Calculated properties

Within DFT-PBEsol, a B20 rhenium monosilicide(0 0 1) slab (9.5 Å thick film) is found to have a nearest-neighbor distance averaged over all atoms of 2.435 Å, a z$_{max}$ − z$_{min}$ of the slab's atomic positions of 8.152 Å and a shortest interatomic distance d$_{min}$ of 2.371 Å.

Within DFT-PBEsol, the (110) surface of FeNiP4 (P2/m) (5.0 Å film) (remark: doubtful) is found to have a nearest-neighbor distance averaged over all atoms of 2.189 Å, a z$_{max}$ − z$_{min}$ of the slab's atomic positions of 2.939 Å and a shortest interatomic distance d$_{min}$ of 2.169 Å.

Within PBE+D3(BJ), a sheet of 6R-PbI2 (R-3m) (2 layers) is found to have a nearest-neighbor distance averaged over all atoms of 3.242 Å, a height difference Δz between the highest and lowest atoms of 10.87 Å and an average interlayer distance d of 7.067 Å.

a CrMnTe$_2$(11$\bar{2}$0) slab (P$\bar{3}$m1, #164) (6.1 Å thick film) was studied in DFT-PBEsol, where its nearest-neighbor distance averaged over all atoms equals 2.662 Å, its z$_{max}$ − z$_{min}$ of the slab's atomic positions equals 4.188 Å and its shortest interatomic distance d$_{min}$ equals 2.638 Å.

Within DFT-PBEsol, an alpha-BiLi(1 1 0) slab (11.8 Å thick film) is found to have a nearest-neighbor distance averaged over all atoms of 3.083 Å, a z$_{max}$ − z$_{min}$ of the slab's atomic positions of 9.300 Å and a shortest interatomic distance d$_{min}$ of 3.040 Å.

Within PBE+D3(BJ), a free-standing 2D crystal of BiSb$_3$Te$_6$ (Cm, #8) (number of layers: 1) is found to have a nearest-neighbor distance averaged over all atoms of 3.020 Å, a height difference Δz between the highest and lowest atoms of 7.476 Å, an a-axis length of 4.261 Å and a unit-cell edge length b of 7.396 Å.

Within DFT-PBEsol, a free-standing 2D crystal of Hf$_4$S$_5$Se$_3$ is found to have a nearest-neighbor distance averaged over all atoms of 2.560 Å, a height difference Δz between the highest and lowest atoms of 3.247 Å, an a-axis length of 7.276 Å, a unit-cell edge length b of 12.60 Å, an average nearest-neighbor distance around Se (CN = 3) of 2.658 Å and an average nearest-neighbor distance around S (CN = 3) of 2.533 Å.

Within DFT (r2SCAN), the (11-20) surface of In4GaP5 (R3m) (8.2 Å film) is found to have a nearest-neighbor distance averaged over all atoms of 2.472 Å, a z$_{max}$ − z$_{min}$ of the slab's atomic positions of 6.786 Å and a shortest interatomic distance d$_{min}$ of 2.316 Å.

A free-standing 2D crystal of Ga$_8$SSe$_5$Te$_2$ was studied in DFT (r2SCAN), where its nearest-neighbor distance averaged over all atoms equals 2.454 Å, its height difference Δz between the highest and lowest atoms equals 5.346 Å, its a-axis length equals 3.836 Å, its unit-cell edge length b equals 13.20 Å, its average nearest-neighbor distance around S (CN = 3) equals 2.370 Å and its average nearest-neighbor distance around Te (CN = 3) equals 2.641 Å.

Within DFT-PBEsol, a Ge$_2$NiRu(1 0 0) slab (Pmn2$_1$, #31) (9.4 Å thick film) is found to have a nearest-neighbor distance averaged over all atoms of 2.368 Å, a z$_{max}$ − z$_{min}$ of the slab's atomic positions of 7.858 Å and a shortest interatomic distance d$_{min}$ of 2.308 Å.

Within DFT-PBEsol, a HfN$_4$Ti$_2$Zr(1 0 0) slab (I4/mmm, #139) (8.8 Å thick film) is found to have a nearest-neighbor distance averaged over all atoms of 2.095 Å, a z$_{max}$ − z$_{min}$ of the slab's atomic positions of 6.760 Å and a shortest interatomic distance d$_{min}$ of 1.981 Å.

Within DFT-PBEsol, a LiMgSn(1 1 0) slab (F$\bar{4}$3m, #216) (11.2 Å thick film) is found to have a nearest-neighbor distance averaged over all atoms of 2.799 Å, a z$_{max}$ − z$_{min}$ of the slab's atomic positions of 9.916 Å and a shortest interatomic distance d$_{min}$ of 2.725 Å.

a C$_3$NbTaTi(1 1 0) slab (I4mm, #107) (8.8 Å thick film) was studied in DFT-PBEsol, where its nearest-neighbor distance averaged over all atoms equals 2.105 Å, its z$_{max}$ − z$_{min}$ of the slab's atomic positions equals 6.699 Å and its shortest interatomic distance d$_{min}$ equals 2.035 Å.

The (100) surface of WAl2 (Cmmm) (7.3 Å film) was studied in DFT (LDA), where its nearest-neighbor distance averaged over all atoms equals 2.631 Å, its z$_{max}$ − z$_{min}$ of the slab's atomic positions equals 6.064 Å and its shortest interatomic distance d$_{min}$ equals 2.516 Å.

Within DFT-PBEsol, a B$_4$ReV(11$\bar{2}$0) slab (P$\bar{6}$m2, #187) (7.1 Å thick film) is found to have a nearest-neighbor distance averaged over all atoms of 1.860 Å, a z$_{max}$ − z$_{min}$ of the slab's atomic positions of 5.602 Å and a shortest interatomic distance d$_{min}$ of 1.650 Å.

an As$_2$In$_3$P(0 1 0) slab (Imm2, #44) (12.7 Å thick film) was studied in DFT (LDA), where its nearest-neighbor distance averaged over all atoms equals 2.542 Å, its z$_{max}$ − z$_{min}$ of the slab's atomic positions equals 11.05 Å and its shortest interatomic distance d$_{min}$ equals 2.496 Å.